DFT results

formula  symmetry  system  theory  remark  surface formation energy [J m-2]
VNi(110) slab  #123  5.3 Å film  PET-OMat-S (machine-learned potential)  -  2.68
MoMnGaC(11-20) slab  #164  5.9 Å film  DFT-HSE06  doubtful: it includes the strain energy of another functional's geometry  2.02
Au3Cu(11-20) slab  #166  8.5 Å film  BEEF-vdW  doubtful: it includes the strain energy of another functional's geometry  0.98
Ca2HfPbO6(010) slab  #14  8.7 Å film  HISS  doubtful: it includes the strain energy of another functional's geometry  1.33
Ti2RuNiSb2(110) slab  #122  10.6 Å film  r²SCAN+rVV10  -  1.95
Mn3Cu4Ge2(10-10) slab  #189  17.9 Å film  HISS  doubtful: it includes the strain energy of another functional's geometry  0.95
Y3Sc2AlN6(010) slab  #12  9.8 Å film  r²SCAN+rVV10  -  2.51
Ir3Ni(100) slab  #139  3.7 Å film  DFT-PBEsol  -  3.09
Mn5Fe2  C2/c  (001) surface, 15.6 Å film  PET-OMat-S (machine-learned potential)  -  2.98
AgCu9(010) slab  #12  3.6 Å film  HISS  doubtful: it includes the strain energy of another functional's geometry  1.34
Ta2CN(11-20) slab  #156  8.1 Å film  DFT (LDA)  doubtful: it includes the strain energy of another functional's geometry  2.07
La3RuIn  P63/mmc  (10-10) surface, 6.5 Å film  DFT-HSE06  doubtful: it includes the strain energy of another functional's geometry  0.64
SrPd2Sb  Pnma  (100) surface, 11.6 Å film  DFT-HSE06  doubtful: it includes the strain energy of another functional's geometry  0.98
RuCo4Ni(110) slab  #38  4.3 Å film  CHGNet 0.3.0 (machine-learned potential)  -  1.84
MgPtIn(110) slab  #216  8.9 Å film  DFT-PBEsol  -  1.00
CaPt2In  P63/mmc  (10-10) surface, 11.8 Å film  DFT-HSE06  doubtful: it includes the strain energy of another functional's geometry  1.25
ScZrCoSi2  C2/m  (001) surface, 8.2 Å film  DFT-HSE06  doubtful: it includes the strain energy of another functional's geometry  2.23
alpha-LiAlSi2O6(001) slab  -  9.8 Å film  HISS  doubtful: it includes the strain energy of another functional's geometry  1.60
K3In2Br5(110) slab  #139  9.8 Å film  HSEsol  doubtful: it includes the strain energy of another functional's geometry  0.11
LaY2In6(10-10) slab  #191  7.4 Å film  PET-OMAD-S (machine-learned potential)  -  0.73
BaSrPtGe(11-20) slab  #160  4.4 Å film  r²SCAN+SOC  doubtful: it includes the strain energy of another functional's geometry  0.59
MgLa2Pt2Al3  Cm  (010) surface, 4.3 Å film  DFT-PBEsol  -  1.33
ZrTi3V2C6(110) slab  #12  8.7 Å film  DFT-HSE06  doubtful: it includes the strain energy of another functional's geometry  2.52
Hf4RuZn3(110) slab  #123  4.6 Å film  DFT-r2SCAN  -  1.95